Calculated properties

formula  symmetry  theory  remark  E$_{form}$ [eV per atom]
Sc$_2$RuNi intermetallic  Fm$\bar{3}$m, #225  OFR2  doubtful: it includes the strain energy of another functional's geometry  -0.6
Al$_3$InPAsSb$_2$  Amm2, #38  r²SCAN+rVV10  doubtful: it includes the strain energy of another functional's geometry  -0.3
NdSF  P4/nmm  DFT-r2SCAN  doubtful: the cell isn't fully relaxed  -3.4
PdAg$_4$Zn$_5$ intermetallic  P4/mmm, #123  DFT-r2SCAN  -  -0.1
Heusler TaNi$_2$Ga  -  r²SCAN+rVV10  -  -0.4
Ga$_5$Al$_2$N$_5$AsP  Cm, #8  DFT-r2SCAN  -  -0.6
ordered Si$_{0.5}$Ge$_{0.5}$C  Cm, #8  DFT-r2SCAN  -  0.0
WInO$_4$ (tungsten indium oxide)  C2/m, #12  DFT-HSE06  -  -1.9
YbAgIn$_2$ intermetallic  Cmcm, #63  DFT-HSE06  -  -0.4
Ba2Mn2Rh2As3P  C2  DFT-r2SCAN  doubtful: it includes the strain energy of another functional's geometry  -0.8
ScNi$_2$B$_2$C  I4/mmm, #139  DFT-PBEsol  -  -0.5
MgZn$_2$Hg$_2$S$_3$Se$_2$  C2, #5  DFT-r2SCAN  -  -0.7
NbMo$_3$S$_4$Se$_4$  P$\bar{6}$m2, #187  r²SCAN+D3(BJ)  -  -0.9
Zr$_2$V$_3$IrGa$_2$ intermetallic  Imm2, #44  r²SCAN+rVV10  doubtful: it includes the strain energy of another functional's geometry  -0.2
Li$_2$AgAsS$_4$  I$\bar{4}$2m, #121  DFT-r2SCAN  -  -0.7
Ca$_6$SeTe$_4$S  C2/m, #12  DFT-r2SCAN  -  -2.0